Calculated properties

compound	space group	case	method	remark	result
orthorhombic Ru$_2$Co$_3$NiAl$_6$	Pmmm	neutral Ni$_{Ru}$, cell size N$_{atoms}$ = 24	DFT (r2SCAN)	-	average outward relaxation of the first-neighbor shell around the defect -0.003 angstrom; largest displacement of a host atom 0.039 angstrom
In2Ga5Sb7	P1	neutral Ga vacancy (site 5 of 5), 28-atom cell	DFT (r2SCAN)	-	average outward relaxation of the first-neighbor shell around the defect -0.294 angstrom; largest displacement of a host atom 0.362 angstrom
tetragonal Ta$_4$W$_3$	I4/mmm	neutral V$_{W}$ (next to 4 Ta and 4 W), cell size N$_{atoms}$ = 35	DFT (r2SCAN)	-	average outward relaxation of the first-neighbor shell around the defect -0.062 angstrom; largest displacement of a host atom 0.085 angstrom
tetragonal Ba$_2$CuWO$_6$	I4/mmm	neutral V$_{O}$ (5-fold site), cell size N$_{atoms}$ = 30	DFT (r2SCAN)	doubtful: a label or description may not fit the structure that was computed	average outward relaxation of the first-neighbor shell around the defect 0.170 angstrom
tetragonal Ag$_2$ZnSiTe$_4$	I$\bar{4}$2m	neutral V$_{Ag}$, cell size N$_{atoms}$ = 32	DFT (r2SCAN)	-	average outward relaxation of the first-neighbor shell around the defect -0.205 angstrom; largest displacement of a host atom 0.217 angstrom
rhombohedral BiGaSnTe	R3m	neutral Ga$_{Bi}$, cell size N$_{atoms}$ = 28	r2SCAN+D3(BJ)	-	average outward relaxation of the first-neighbor shell around the defect 0.030 angstrom; largest displacement of a host atom 0.066 angstrom
InGaN2	Cc	neutral N vacancy (site 2 of 4), 32-atom cell	DFT (r2SCAN)	-	average outward relaxation of the first-neighbor shell around the defect 0.028 angstrom; largest displacement of a host atom 0.307 angstrom
triclinic PbSnSe$_2$	P$\bar{1}$	neutral V$_{Se}$ (next to 4 Pb and 2 Sn), cell size N$_{atoms}$ = 32	DFT (r2SCAN)	-	average outward relaxation of the first-neighbor shell around the defect -0.080 angstrom; largest displacement of a host atom 0.154 angstrom
tetragonal PdAu$_2$In	I$\bar{4}$m2	neutral V$_{In}$, cell size N$_{atoms}$ = 32	DFT (r2SCAN)	-	average outward relaxation of the first-neighbor shell around the defect -0.050 angstrom; largest displacement of a host atom 0.118 angstrom
trigonal Ga$_5$Al$_3$Se$_4$S$_4$	P3m1	neutral Al$_{Ga}$ (site 2 of 5), cell size N$_{atoms}$ = 48	r2SCAN+D3(BJ)	-	average outward relaxation of the first-neighbor shell around the defect 0.001 angstrom; largest displacement of a host atom 0.057 angstrom
Zn6S2SeTe3	Cm	neutral Zn vacancy (site 6 of 6), 36-atom cell	DFT (r2SCAN)	-	average outward relaxation of the first-neighbor shell around the defect -0.134 angstrom; largest displacement of a host atom 0.233 angstrom
Mg2Si	P4/nmm	neutral Mg-on-Si antisite, 24-atom cell	DFT (r2SCAN)	-	average outward relaxation of the first-neighbor shell around the defect 0.145 angstrom; largest displacement of a host atom 0.263 angstrom
tetragonal Mg$_2$Sc$_2$Cu	I4/mmm	neutral V$_{Mg}$, cell size N$_{atoms}$ = 25	DFT (r2SCAN)	-	average outward relaxation of the first-neighbor shell around the defect -0.016 angstrom; largest displacement of a host atom 0.104 angstrom
rhombohedral LaGaO$_3$	-	neutral La$_{Ga}$, cell size N$_{atoms}$ = 30	DFT (r2SCAN)	-	average outward relaxation of the first-neighbor shell around the defect 0.229 angstrom; largest displacement of a host atom 0.663 angstrom
rhombohedral ordered ZnS$_{0.75}$Te$_{0.25}$	R3m	neutral V$_{Zn}$ (site 1 of 4), cell size N$_{atoms}$ = 32	DFT (r2SCAN)	-	average outward relaxation of the first-neighbor shell around the defect -0.087 angstrom; largest displacement of a host atom 0.254 angstrom
hexagonal Sr$_4$Mg$_3$	P6/mmm	neutral V$_{Sr}$ (8-fold site), cell size N$_{atoms}$ = 42	DFT (r2SCAN)	-	average outward relaxation of the first-neighbor shell around the defect -0.054 angstrom; largest displacement of a host atom 0.662 angstrom
tetragonal FePt$_2$Ni	P4mm	neutral V$_{Pt}$ (next to 4 Ni and 8 Pt), cell size N$_{atoms}$ = 32	DFT (PBEsol)	-	average outward relaxation of the first-neighbor shell around the defect -0.044 angstrom; largest displacement of a host atom 0.057 angstrom
monoclinic Ti$_4$PdS$_8$	C2/m	neutral V$_{S}$ (site 2 of 3), cell size N$_{atoms}$ = 26	DFT (r2SCAN)	-	average outward relaxation of the first-neighbor shell around the defect 0.313 angstrom; largest displacement of a host atom 0.370 angstrom
monoclinic Ti$_3$AgAl$_4$	P2/m	neutral V$_{Ag}$, cell size N$_{atoms}$ = 32	DFT (r2SCAN)	-	average outward relaxation of the first-neighbor shell around the defect -0.039 angstrom; largest displacement of a host atom 0.131 angstrom
trigonal Pd$_7$Cu$_2$	P$\bar{3}$1m	neutral V$_{Pd}$ (next to 6 Cu and 6 Pd), cell size N$_{atoms}$ = 27	DFT (r2SCAN)	-	average outward relaxation of the first-neighbor shell around the defect -0.035 angstrom; largest displacement of a host atom 0.092 angstrom
tetragonal Al2 C1 Mn2 Y1	#123	neutral Mn on the Al site, 24-atom cell	DFT (r2SCAN)	-	average outward relaxation of the first-neighbor shell around the defect 0.015 angstrom; largest displacement of a host atom 0.024 angstrom
CaAg2Zn2	I4/mmm	neutral Ca vacancy, 25-atom cell	DFT (r2SCAN)	-	average outward relaxation of the first-neighbor shell around the defect -0.014 angstrom; largest displacement of a host atom 0.097 angstrom
monoclinic ordered Cd$_{0.4}$Zn$_{0.6}$Te	Cm	neutral V$_{Te}$ (site 5 of 5), cell size N$_{atoms}$ = 30	hybrid DFT (HSE06)	-	average outward relaxation of the first-neighbor shell around the defect -0.376 angstrom; largest displacement of a host atom 0.788 angstrom
monoclinic Hf$_3$WAl$_8$	Cm	neutral V$_{Hf}$ (next to 12 Al, 1 Hf and 3 W), cell size N$_{atoms}$ = 36	DFT (r2SCAN)	-	average outward relaxation of the first-neighbor shell around the defect 0.027 angstrom; largest displacement of a host atom 0.189 angstrom
monoclinic In$_3$AsSb$_2$	Cm	neutral In$_{As}$ (5-fold site), cell size N$_{atoms}$ = 24	DFT (PBEsol)	-	average outward relaxation of the first-neighbor shell around the defect 0.143 angstrom; largest displacement of a host atom 0.437 angstrom
La2Ni3Ga2	P21/m	neutral Ni-on-Ga antisite, 28-atom cell	DFT (r2SCAN)	-	average outward relaxation of the first-neighbor shell around the defect 0.074 angstrom; largest displacement of a host atom 0.373 angstrom
rhombohedral Hg$_2$NiTeO$_6$	R$\bar{3}$	neutral V$_{Hg}$, cell size N$_{atoms}$ = 40	DFT (r2SCAN)	not the ground state	average outward relaxation of the first-neighbor shell around the defect 0.032 angstrom; largest displacement of a host atom 0.089 angstrom
cubic RhAuCuZn	F$\bar{4}$3m	neutral Au$_{Cu}$, cell size N$_{atoms}$ = 32	DFT (r2SCAN)	-	average outward relaxation of the first-neighbor shell around the defect 0.084 angstrom; largest displacement of a host atom 0.092 angstrom
TiCoNi2Si2	P21/m	neutral Ni vacancy (4-fold site), 24-atom cell	DFT (r2SCAN)	-	average outward relaxation of the first-neighbor shell around the defect -0.092 angstrom; largest displacement of a host atom 0.183 angstrom
monoclinic Zr$_5$AlSn$_2$	C2/c	neutral Zr$_{Sn}$, cell size N$_{atoms}$ = 32	DFT (r2SCAN)	-	average outward relaxation of the first-neighbor shell around the defect -0.025 angstrom; largest displacement of a host atom 0.176 angstrom
monoclinic ordered CdS$_{0.25}$Se$_{0.75}$	C2/m	neutral V$_{S}$, cell size N$_{atoms}$ = 32	DFT (r2SCAN)	-	average outward relaxation of the first-neighbor shell around the defect 0.231 angstrom; largest displacement of a host atom 0.255 angstrom
orthorhombic BaLaNO	Pmc2$_1$	neutral V$_{La}$, cell size N$_{atoms}$ = 32	DFT (r2SCAN)	-	average outward relaxation of the first-neighbor shell around the defect 0.569 angstrom; largest displacement of a host atom 0.667 angstrom